First-principles data

crystal; space group; theory; volume [Å³ per atom]
Sc3GaO; Pmmm; hybrid DFT (HSE06); 16.8